Simulation summary

HSE06 run on amorphous InGa3Zn2O8 capped with amorphous Al2O3, added W atom (bonded to 5 O at 1.81 to 1.97 Å; 2.3 Å into the amorphous InGa3Zn2O8 from the interface) at W on Ga's site with added H (charge +3; spin moment 1 μB; 2.7 Å into the amorphous InGa3Zn2O8 from the interface) in a stack (remark: one small model of the interface; includes a wider rearrangement of the stack; a lower structure may be missing) finished: ground-state W partial charge from intrinsic atomic orbitals = 1.82 e